gaseous HfHCl2, name: dichlorohydridohafnium by ωB97M-V//ωB97X-D3(BJ) -> Hf 5d share of the orbital emptied by vertical ionization 65 %, Hf 6s share of the orbital emptied by vertical ionization 27 %, share of the orbital emptied by vertical ionization that lies outside the free atoms' occupied shells 8 %, root-mean-square radius of the orbital emptied by vertical ionization 1.5 Å